| Compound | Space group | Case | Functional | Result |
|---|---|---|---|---|
| wurtzite GaN | #186 | Cl interstitial defect (Cl_i) | r2SCAN | Cl–N nearest-neighbour bond length for charge +1 1.70 Å; Cl–Ga nearest-neighbour bond length for charge -1 2.09 Å |
| 2H-AlN | - | Cl interstitial defect (Cl_i) | HSE06 | Cl–N nearest-neighbour bond length for charge +1 1.68 Å; Cl–Al nearest-neighbour bond length for charge -1 2.07 Å |